Calculated properties

When LaSi2TaO8 (space group I-4m2) is calculated with GGA-PBEsol, the total (electronic + ionic) dielectric constant is 15.